Simulation summary

| Formula | Symmetry | Method | Result |
|---|---|---|---|
| ZrMoS4 | P2/m | r2SCAN+rVV10 | density of states within about 0.2 eV of the Fermi level 0.407 states/eV per atom; spin polarisation near the Fermi level 41.95 %; largest spin moment on one atom 1.356 μB |
| tetragonal Mo-Pt compound MoPt | P4/mmm | EAM (force field) | volume 15.8 Å³/atom |